{"formula": "clean Co(0001)", "case": "surface Co atom (bonded to H and 9 Co; level with the adsorbate-free surface's top heavy atom; one of 2 alike) beside the adsorbed product of the step OH* → O* + H* (earlier: OH is adsorbed alone), adsorption density 1.19 nm⁻²", "xc": "RPBE ΔSCF on r²SCAN+rVV10 geometries", "remark": "the product may have lower forms; about the mean of a spin-split line", "core-level Co 2p3/2 binding-energy shift (relative to the substrate's own line) [eV]": -0.17}
{"formula": "pristine (-111) facet of m-HfO2", "case": "Co atom (bonded to 7 C, and to Hf of the surface) of intact adsorbed CoCp(CO)2, adsorption density 0.76 nm⁻²", "xc": "r²SCAN ΔSCF on r²SCAN+rVV10 geometries", "remark": "not checked against measurements; less sure for a transition metal in a compound", "core-level Co 2p3/2 binding-energy shift (relative to Co bonded to 7 C in gaseous CoCp(CO)2) [eV]": -1.14, "initial-state part of the Co 2p3/2 shift (relative to Co bonded to 7 C in gaseous CoCp(CO)2) [eV]": 0.29, "final-state (screening) part of the Co 2p3/2 shift (relative to Co bonded to 7 C in gaseous CoCp(CO)2) [eV]": -1.43}